We ran r2SCAN+rVV10 on the reaction SiH4(g) + Cl* → SiH3* + HCl(g) (exchange with a surface group; the two bonds swap partners) at a surface Ge atom on Cl/Ge(110) (1.36 nm² supercell) (remark: not checked against measurements; includes the strain of a crowded layer) and found that its activation energy with respect to the adsorbed reactant is 2.58 eV, its transition-state energy relative to the separated reactants is 2.38 eV and its energetic span δE, max(E<sub>j</sub> − E<sub>i</sub>) with state j after state i, desorption included is 2.58 eV.